{"compound": "RhPSe", "space_group": "Pca21, orthorhombic", "method": "r²SCAN", "total magnetic moment per atom [μB per atom]": 0.00}
{"compound": "RbBrCl2", "space_group": "P6222, hexagonal", "method": "r²SCAN", "computed E_gap [eV]": 2.30}